DFT results

compound & symmetry & system & method & remark & result \\
\hline
tetragonal Ca1 Ge2 Ir1 Mn1 & I-4m2 & (100) face, 8.0 Å film & LDA & - & average DOS within approximately ±0.2 eV of the Fermi level 0.531 states/eV per atom; spin polarization near EF 0.61 %; maximum site-projected spin moment 3.474 Bohr magnetons \\
tetragonal Cu1 Rh4 Zr5 & P4/mmm & (110) face, 9.3 Å film & HISS & - & average DOS within approximately ±0.2 eV of the Fermi level 0.503 states/eV per atom \\
monoclinic N4 Ti3 V2 & C2/m & (001) face, 18.6 Å film & LDA & - & average DOS within approximately ±0.2 eV of the Fermi level 0.564 states/eV per atom \\
CrB-type ScGa & - & (100) face, 7.9 Å film & HSE & - & average DOS within approximately ±0.2 eV of the Fermi level 0.727 states/eV per atom \\
tetragonal Co4 Ge4 Sn2 Y1 & I-42m & (001) face, 12.5 Å film & HSE12s & - & average DOS within approximately ±0.2 eV of the Fermi level 0.429 states/eV per atom \\
TiTaNbRh & F-43m & (110) surface, 8.9 Å film & GAM & - & average DOS within approximately ±0.2 eV of the Fermi level 1.211 states/eV per atom \\
rhombohedral C2 N1 Ta4 & R-3m & - & LDA & - & average DOS within approximately ±0.2 eV of the Fermi level 0.302 states/eV per atom \\
RhCu5 & R32 & (10-10) surface, 6.4 Å film & r²SCAN & - & average DOS within approximately ±0.2 eV of the Fermi level 0.550 states/eV per atom \\
trigonal Al1 As2 In2 N1 & P3m1 & - & GGA-PBEsol & - & average DOS within approximately ±0.2 eV of the Fermi level 0.122 states/eV per atom; modulus of rigidity (Hill average) 29.63 GPa; Hill-averaged Young's modulus 78.46 GPa; stiffness matrix element C11 115.1 GPa; stiffness matrix element C12 53.65 GPa; stiffness matrix element C13 47.28 GPa \\
rhombohedral Ge4 Pd3 & R-3m & (11-20) face, 9.8 Å film & HSE & - & average DOS within approximately ±0.2 eV of the Fermi level 0.284 states/eV per atom \\
tetragonal Au1 Cu1 Zr1 & I4mm & (100) face, 6.8 Å film & GGA-PBEsol & - & average DOS within approximately ±0.2 eV of the Fermi level 0.913 states/eV per atom \\
monoclinic As1 Ba1 Sb1 & P21/m & (010) face, 6.4 Å film & r²SCAN & doubtful & average DOS within approximately ±0.2 eV of the Fermi level 0.637 states/eV per atom \\